DFT results

| crystal | space group | system | functional | result |
|---|---|---|---|---|
| LiAgMgGeTe4 | I-4 | - | r²SCAN | ρ_calc 4.69 g/cm3; decomposition energy ΔE_d (compound minus competing phases) 6 meV per atom; cohesive energy of the solid 2.92 eV per atom |
| ZrSn3O8 | Immm | - | r²SCAN | shear elastic modulus 96 GPa; E 250 GPa |
| YHF2 | Pnma | - | r²SCAN | formation energy -3.15 eV per atom |
| Al2Re2O9 | Cmc2_1 | - | r²SCAN | cell volume per atom 13.1 Å³ per atom |
| Li2Bi2Nb2O9 | P-3c1 | - | HSE06 | formation energy -2.07 eV per atom |
| Na2TaN2 | R-3m | - | r2SCAN+rVV10 | net magnetization 0.00 μ_B/atom |
| Rb2PtSe2 | Immm | temperature: 600, bands: hse06, carriers: electrons, doping: 19 | perturbation theory (r2SCAN) | ε_∞ used in AMSET 5.4 |
| Ca4Pd3Ag | Im-3m | - | r²SCAN | ρ_calc 5.47 g/cm3; decomposition energy ΔE_d (compound minus competing phases) 29 meV per atom; cohesive energy of the solid 3.51 eV per atom; total DOS at the Fermi energy 0.31 per eV per atom |